Calculated properties

TbNiGe2 (Cmcm)
functional: DFT (r2SCAN)
bulk modulus: 111 GPa

V₅InC₂ (Immm, no. 71)
functional: DFT (r2SCAN)
bulk modulus: 213 GPa